Computed values

LAK with a full core hole on r2SCAN geometries predicts that an O atom (neighbours Ga at 1.87 Å (which has 4 O), In at 2.09 Å (5 O), In at 2.21 Å (5 O), In at 2.54 Å (4 O); 2.4 Å from the defect) at an O vacancy (charge 0; the missing O was bonded to 2 In and 1 Ga; nearest metals Ga at 1.9 Å, In at 1.9 Å, In at 2.4 Å, Zn at 3.3 Å and Zn at 3.4 Å) in low-density a-InGaZnO4 model with ρ = 4.75 g·cm⁻³ (1 eV broadening, energy scale calibrated to ZnO's measured peak) (remark: not checked against measurements; a learned potential made the glass; the structure isn't a minimum in HSE06) has a peak cross-section of the O K-edge absorption (1st of 2 peaks) of 1.05 Mb and a peak cross-section of the O K-edge absorption (2nd of 2 peaks) of 0.67 Mb. LAK with a full core hole on r2SCAN geometries predicts that an O atom (of a hydroxyl; neighbours Ga at 1.89 Å (which has 4 O), Ga at 1.99 Å (5 O); H at 0.985 Å; 0.98 Å from the defect) at interstitial H (charge +1; as a hydroxyl; nearest metals Ga at 2.4 Å, Ga at 2.5 Å, Ga at 2.8 Å, Ga at 3.3 Å and Ga at 3.3 Å) in amorphous Ga2O3 (1 eV broadening, energy scale calibrated to ZnO's measured peak) (remark: not checked against measurements; a learned potential made the glass; includes a lasting rearrangement of the glass) has a peak cross-section of the O K-edge absorption (1st of 2 peaks) of 1.53 Mb and a peak cross-section of the O K-edge absorption (2nd of 2 peaks) of 1.25 Mb. r2SCAN with a full core hole predicts that an O atom (neighbours Ga at 1.84 Å (which has 4 O), Ga at 1.85 Å (4 O), Zn at 1.99 Å (4 O)) in In-Ga-Zn oxide (amorphous, 1:2:1 metal atomic ratio) (defect-free, quenched sample 1, 1 eV broadening, energy scale calibrated to ZnO's measured peak) (remark: not checked against measurements; a learned potential made the glass) has a peak cross-section of the O K-edge absorption (1st of 4 peaks) of 1.25 Mb, a peak cross-section of the O K-edge absorption (2nd of 4 peaks) of 1.15 Mb, a peak cross-section of the O K-edge absorption (3rd of 4 peaks) of 0.36 Mb and a peak cross-section of the O K-edge absorption (4th of 4 peaks) of 0.39 Mb. r2SCAN with half a core hole gives an O atom (of a hydroxyl; neighbours Zn at 2.08 Å (which has 4 O), In at 2.18 Å (5 O), In at 2.35 Å (6 O); H at 0.985 Å; 0.99 Å from the defect) at interstitial H (charge +1; as a hydroxyl; nearest metals In at 2.5 Å, In at 2.7 Å, Zn at 2.7 Å, In at 2.9 Å and In at 3.1 Å) in In-Ga-Zn oxide (amorphous, 10:1:1 metal atomic ratio) (1 eV broadening, energy scale calibrated to ZnO's measured peak) (remark: not checked against measurements; a learned potential made the glass) a peak cross-section of the O K-edge absorption (1st of 2 peaks) of 1.27 Mb and a peak cross-section of the O K-edge absorption (2nd of 2 peaks) of 1.03 Mb. r2SCAN with half a core hole gives an O atom (of a hydroxyl; neighbours In at 2.15 Å (which has 6 O), In at 2.16 Å (5 O), In at 2.64 Å (6 O); H at 0.970 Å; 0.97 Å from the defect) at interstitial H (charge +1; as a hydroxyl; nearest metals In at 2.5 Å, In at 2.6 Å, In at 2.9 Å, In at 3.2 Å and Zn at 3.2 Å) in amorphous ternary oxide containing indium and zinc in a mole ratio of 1 to 1 (1 eV broadening, energy scale calibrated to ZnO's measured peak) (remark: not checked against measurements; a learned potential made the glass; includes a lasting rearrangement of the glass) a peak cross-section of the O K-edge absorption (1st of 2 peaks) of 1.36 Mb and a peak cross-section of the O K-edge absorption (2nd of 2 peaks) of 0.87 Mb. r2SCAN with a full core hole predicts that an O atom (neighbours In at 2.12 Å (which has 6 O), In at 2.15 Å (5 O), In at 2.27 Å (6 O), In at 2.29 Å (6 O)) in In-Ga-Zn oxide (amorphous, 5:1:3 metal atomic ratio) (defect-free, quenched sample 4, 1 eV broadening, energy scale calibrated to ZnO's measured peak) (remark: not checked against measurements; a learned potential made the glass) has a peak cross-section of the O K-edge absorption (1st of 2 peaks) of 1.13 Mb and a peak cross-section of the O K-edge absorption (2nd of 2 peaks) of 0.79 Mb. r2SCAN with a full core hole gives an O atom (neighbours In at 2.03 Å (which has 6 O), In at 2.06 Å (5 O), In at 2.16 Å (6 O)) in In-Ga-Zn oxide (amorphous, 2:1:1 metal atomic ratio) (defect-free, quenched sample 4, 1 eV broadening, energy scale calibrated to ZnO's measured peak) (remark: not checked against measurements; a learned potential made the glass) a peak cross-section of the O K-edge absorption (1st of 3 peaks) of 0.82 Mb, a peak cross-section of the O K-edge absorption (2nd of 3 peaks) of 0.74 Mb and a peak cross-section of the O K-edge absorption (3rd of 3 peaks) of 0.70 Mb. LAK with a full core hole on r2SCAN geometries predicts that an O atom (neighbours Zn at 2.01 Å (which has 4 O), In at 2.10 Å (5 O), Zn at 2.10 Å (5 O), In at 2.17 Å (5 O)) in amorphous In-Ga-Zn oxide (In:Ga:Zn = 1:1:4) (defect-free, quenched sample 3, 1 eV broadening, energy scale calibrated to ZnO's measured peak) (remark: not checked against measurements; a learned potential made the glass) has a peak cross-section of the O K-edge absorption (1st of 5 peaks) of 0.73 Mb, a peak cross-section of the O K-edge absorption (2nd of 5 peaks) of 0.79 Mb, a peak cross-section of the O K-edge absorption (3rd of 5 peaks) of 0.69 Mb, a peak cross-section of the O K-edge absorption (4th of 5 peaks) of 0.70 Mb and a peak cross-section of the O K-edge absorption (5th of 5 peaks) of 0.43 Mb. r2SCAN with half a core hole gives an O atom (neighbours In at 2.12 Å (which has 6 O), In at 2.17 Å (5 O), In at 2.26 Å (6 O), In at 2.27 Å (5 O); 2.76 Å from the defect) at an O vacancy (charge +2; the missing O was bonded to 2 In and 1 Ga; nearest metals In at 2.4 Å, In at 2.5 Å, Ga at 3.0 Å, In at 3.2 Å and Ga at 3.4 Å) in amorphous ternary oxide containing indium and gallium in a mole ratio of 3 to 1 (1 eV broadening, energy scale calibrated to ZnO's measured peak) (remark: not checked against measurements; a learned potential made the glass) a peak cross-section of the O K-edge absorption (1st of 2 peaks) of 1.40 Mb and a peak cross-section of the O K-edge absorption (2nd of 2 peaks) of 0.99 Mb. r2SCAN with half a core hole predicts that an O atom (neighbours Ga at 1.85 Å (which has 4 O), Ga at 1.96 Å (4 O), Zn at 2.05 Å (4 O), Zn at 2.13 Å (5 O)) in In-Ga-Zn oxide (amorphous, 1:3:6 metal atomic ratio) (defect-free, quenched sample 1, 1 eV broadening, energy scale calibrated to ZnO's measured peak) (remark: not checked against measurements; a learned potential made the glass) has a peak cross-section of the O K-edge absorption (1st of 2 peaks) of 1.39 Mb and a peak cross-section of the O K-edge absorption (2nd of 2 peaks) of 1.24 Mb. LAK with a full core hole on r2SCAN geometries gives an O atom (neighbours Ga at 1.94 Å (which has 6 O), In at 2.16 Å (6 O), In at 2.26 Å (6 O), In at 2.55 Å (6 O)) in In-Ga-Zn oxide (amorphous, 4:1:1 metal atomic ratio) (defect-free, quenched sample 4, 1 eV broadening, energy scale calibrated to ZnO's measured peak) (remark: not checked against measurements; a learned potential made the glass) a peak cross-section of the O K-edge absorption (1st of 3 peaks) of 0.90 Mb, a peak cross-section of the O K-edge absorption (2nd of 3 peaks) of 0.71 Mb and a peak cross-section of the O K-edge absorption (3rd of 3 peaks) of 0.75 Mb. LAK with a full core hole on r2SCAN geometries predicts that an O atom (neighbours Ga at 1.93 Å (which has 4 O), Zn at 1.99 Å (4 O), Zn at 2.01 Å (4 O), In at 2.32 Å (5 O)) in In-Ga-Zn oxide (amorphous, 1:3:2 metal atomic ratio) (defect-free, quenched sample 1, 1 eV broadening, energy scale calibrated to ZnO's measured peak) (remark: not checked against measurements; a learned potential made the glass) has a peak cross-section of the O K-edge absorption (1st of 3 peaks) of 1.21 Mb, a peak cross-section of the O K-edge absorption (2nd of 3 peaks) of 0.47 Mb and a peak cross-section of the O K-edge absorption (3rd of 3 peaks) of 0.41 Mb. r2SCAN with half a core hole predicts that an O atom (neighbours Zn at 1.95 Å (which has 5 O), In at 2.04 Å (5 O), In at 2.12 Å (6 O); 2.78 Å from the defect) at an O vacancy (charge 0; the missing O was bonded to 4 In; nearest metals In at 2.2 Å, In at 2.2 Å, In at 2.4 Å, In at 2.4 Å and In at 3.1 Å) in In-Ga-Zn oxide (amorphous, 4:2:3 metal atomic ratio) (1 eV broadening, energy scale calibrated to ZnO's measured peak) (remark: not checked against measurements; a learned potential made the glass) has a peak cross-section of the O K-edge absorption (1st of 4 peaks) of 0.92 Mb, a peak cross-section of the O K-edge absorption (2nd of 4 peaks) of 0.81 Mb, a peak cross-section of the O K-edge absorption (3rd of 4 peaks) of 0.87 Mb and a peak cross-section of the O K-edge absorption (4th of 4 peaks) of 0.59 Mb. r2SCAN with a full core hole gives an O atom (neighbours Zn at 1.90 Å (which has 4 O), Zn at 2.05 Å (4 O), In at 2.14 Å (6 O); 2.98 Å from the defect) at an O vacancy (charge +2; the missing O was bonded to 1 In, 1 Ga and 1 Zn; nearest metals Zn at 2.3 Å, Ga at 2.7 Å, In at 3.0 Å, In at 3.1 Å and Ga at 3.4 Å) in amorphous In-Ga-Zn oxide (In:Ga:Zn = 2:1:2) (1 eV broadening, energy scale calibrated to ZnO's measured peak) (remark: not checked against measurements; a learned potential made the glass) a peak cross-section of the O K-edge absorption (1st of 4 peaks) of 0.95 Mb, a peak cross-section of the O K-edge absorption (2nd of 4 peaks) of 0.89 Mb, a peak cross-section of the O K-edge absorption (3rd of 4 peaks) of 0.79 Mb and a peak cross-section of the O K-edge absorption (4th of 4 peaks) of 0.40 Mb. LAK with a full core hole on r2SCAN geometries gives an O atom (neighbours Zn at 1.96 Å (which has 4 O), Zn at 2.05 Å (4 O), In at 2.11 Å (5 O), In at 2.31 Å (6 O)) in In-Ga-Zn oxide (amorphous, 3:1:2 metal atomic ratio) (defect-free, quenched sample 1, 1 eV broadening, energy scale calibrated to ZnO's measured peak) (remark: not checked against measurements; a learned potential made the glass) a peak cross-section of the O K-edge absorption (1st of 4 peaks) of 0.91 Mb, a peak cross-section of the O K-edge absorption (2nd of 4 peaks) of 0.69 Mb, a peak cross-section of the O K-edge absorption (3rd of 4 peaks) of 0.61 Mb and a peak cross-section of the O K-edge absorption (4th of 4 peaks) of 0.40 Mb. r2SCAN with a full core hole predicts that an O atom (neighbours Zn at 1.98 Å (which has 5 O), Zn at 1.99 Å (5 O), Zn at 2.00 Å (5 O), In at 2.12 Å (5 O)) in amorphous In-Ga-Zn oxide (In:Ga:Zn = 5:1:6) (defect-free, quenched sample 4, 1 eV broadening, energy scale calibrated to ZnO's measured peak) (remark: not checked against measurements; a learned potential made the glass) has a peak cross-section of the O K-edge absorption (1st of 3 peaks) of 1.18 Mb, a peak cross-section of the O K-edge absorption (2nd of 3 peaks) of 0.47 Mb and a peak cross-section of the O K-edge absorption (3rd of 3 peaks) of 0.49 Mb. r2SCAN with half a core hole predicts that an O atom (neighbours Ga at 1.97 Å (which has 5 O), In at 2.10 Å (5 O), In at 2.29 Å (5 O), In at 2.33 Å (5 O)) in amorphous ternary oxide containing indium and gallium in a mole ratio of 1 to 1 (defect-free, quenched sample 1, rearranged to a lower form, 1 eV broadening, energy scale calibrated to ZnO's measured peak) (remark: not checked against measurements; a learned potential made the glass) has a peak cross-section of the O K-edge absorption (1st of 3 peaks) of 0.85 Mb, a peak cross-section of the O K-edge absorption (2nd of 3 peaks) of 1.01 Mb and a peak cross-section of the O K-edge absorption (3rd of 3 peaks) of 0.96 Mb.